| crystal | symmetry | case | functional | remark | result | lab value |
|---|---|---|---|---|---|---|
| ScPtCu2 | P4/mmm | - | r²SCAN | - | theoretical density 10.42 g/cm³; mean nearest-neighbour (NN) spacing 2.711 Å; a 3.834 Å; c-axis lattice parameter 3.982 Å; mean bond length between the Cu site and its 12 nearest neighbours 2.746 Å | - |
| triclinic C8H12S4 | P-1, no. 2 | - | rVV10 | - | theoretical density 1.496 g/cm³; mean nearest-neighbour (NN) spacing 1.259 Å; a 6.522 Å; c-axis lattice parameter 6.827 Å; mean distance between the S site and its first-shell neighbors 1.507 Å | - |
| rhombohedral Hf2Ti3Fe | R-3m, no. 166 | - | r²SCAN | - | theoretical density 8.973 g/cm³; mean nearest-neighbour (NN) spacing 2.614 Å; a 5.579 Å; c-axis lattice parameter 11.46 Å; mean bond length between the Ti site and its 6 nearest neighbours 2.692 Å | - |
| monoclinic GaAlBSb3 | Cm, no. 8 | P1 chemical order, 57% hetero-pairs | HSE06 | - | theoretical density 5.231 g/cm³; mean nearest-neighbour (NN) spacing 2.433 Å; a 7.141 Å; cell length b 12.38 Å; c-axis lattice parameter 7.201 Å; cell angle beta (conventional cell) 109.4 degrees | - |
| tetragonal Zr4CrC2N3 | I4mm, no. 107 | - | PBEsol | not the ground state | theoretical density 6.961 g/cm³; mean nearest-neighbour (NN) spacing 2.187 Å; a 3.194 Å; c-axis lattice parameter 22.59 Å; mean bond length between the Zr site and its 6 nearest neighbours 2.267 Å | - |
| tetragonal TaMnIr6 | P4/mmm, no. 123 | - | r²SCAN | - | theoretical density 19.88 g/cm³; a 5.480 Å; c-axis lattice parameter 3.865 Å; mean bond length between the Ir site and its 12 nearest neighbours 2.738 Å | - |
| monoclinic Sc3Au2Al4 | C2/m, no. 12 | - | r²SCAN | - | theoretical density 6.380 g/cm³; mean nearest-neighbour (NN) spacing 2.690 Å; a 10.07 Å; cell length b 4.452 Å; c-axis lattice parameter 8.316 Å; cell angle beta (conventional cell) 117.2 degrees | - |
| monoclinic Sr4MgZn3Ge4 | C2/m, no. 12 | - | r²SCAN | - | theoretical density 4.739 g/cm³; mean nearest-neighbour (NN) spacing 2.802 Å; a 15.29 Å; cell length b 8.835 Å; c-axis lattice parameter 11.76 Å; cell angle beta (conventional cell) 130.5 degrees | - |
| rock-salt SnSb | Fm-3m, no. 225 | - | PBEsol | - | theoretical density 7.073 g/cm³; mean nearest-neighbour (NN) spacing 3.045 Å; a 6.090 Å; mean bond length between the Sn site and its 3 nearest neighbours 3.045 Å | density 6.94 g/cm³ (B1), a = 6.142 Å (cubic B1) |
| rhombohedral CuIn2Bi | R3m, no. 160 | - | r²SCAN | - | theoretical density 8.431 g/cm³; mean nearest-neighbour (NN) spacing 2.741 Å; a 4.359 Å; c-axis lattice parameter 18.03 Å; mean bond length between the Cu site and its 7 nearest neighbours 2.743 Å | - |
| triclinic AgLiIn2Te4 | P1, no. 1 | - | PBEsol | - | theoretical density 5.447 g/cm³; mean nearest-neighbour (NN) spacing 2.716 Å; a 7.802 Å; cell length b 7.829 Å; c-axis lattice parameter 9.053 Å | - |
| monoclinic Zn2Pb5S5Se2 | Cm, no. 8 | - | r²SCAN | - | theoretical density 6.517 g/cm³; mean nearest-neighbour (NN) spacing 2.569 Å; a 17.71 Å; cell length b 4.095 Å; c-axis lattice parameter 10.80 Å; cell angle beta (conventional cell) 105.0 degrees | - |
| Y2HfTiZn12 | P-6m2 | - | r²SCAN | - | theoretical density 7.449 g/cm³; mean nearest-neighbour (NN) spacing 2.709 Å; a 5.939 Å; c-axis lattice parameter 8.674 Å; mean bond length between the Ti site and its 12 nearest neighbours 2.870 Å | - |
| orthorhombic Ti4CoCu3 | Pmm2, no. 25 | - | r²SCAN | - | theoretical density 6.589 g/cm³; mean nearest-neighbour (NN) spacing 2.523 Å; a 3.041 Å; cell length b 6.175 Å; c-axis lattice parameter 5.920 Å; mean bond length between the Co site and its 14 nearest neighbours 2.742 Å | - |
| B4Al2PSb5 | P3m1 | - | r²SCAN | - | theoretical density 5.028 g/cm³; mean nearest-neighbour (NN) spacing 2.276 Å; a 3.808 Å; c-axis lattice parameter 19.38 Å; mean bond length between the B site and its 4 nearest neighbours 2.299 Å | - |
| tetragonal Ni3Au4 | I4/mmm, no. 139 | AFM, alternating (110) planes | PBEsol | - | theoretical density 16.18 g/cm³; mean nearest-neighbour (NN) spacing 2.552 Å | - |